Simulation summary

PBEsol gives La3CeCu2O8 in Amm2 (at 4 GPa) a maximum first-shell bond length around cerium of 2.246 angstrom and a ΔV/V0 of -2.504 %.